DFT results

Compound, Space group, System, Theory, Remark, Work function Φ [eV]
GaSbSe2Te, -, "point defect Br_Se (2-fold site) in a sheet, 1 in 8", PBEsol, doubtful, 5.07
Cu2Ni7 (11-20) surface, P-31m, 8.5 Å film, PBEsol, -, 4.89
InSe4Sn2 (110) surface, I-42d, 10.4 Å film, PBEsol, -, 5.15
Co8Mo (100) surface, I4/mmm, 14.9 Å film, PBEsol, -, 4.67
La6NS2Se3 (010) surface, C2/m, 6.1 Å film, WC, -, 2.56
Ag5Zr3 (110) surface, P4/mmm, 9.4 Å film, HSE06, -, 4.13
As2In2Mg, -, "(10-10) slab, about 10 Å thick (on the ordered crystal's own axes), with Ga for the outermost In", PBEsol, -, 5.07
Ag3AuIn8 (111) surface, Pm-3m, 3.8 Å film, PBEsol, -, 4.22
Mn3Sb, -, "(111) slab, about 9 Å thick, with Ni for the outermost Mn", PBEsol+SOC, -, 4.55
STeW, -, "point defect As_S in a sheet, 1 in 12", HSE06, doubtful, 5.03
Ca2GeZn3 (110) surface, Pmc21, 11.4 Å film, LDA, -, 3.89
MgSrZn (001) surface, P4/nmm, 8.0 Å film, HSE06, -, 2.31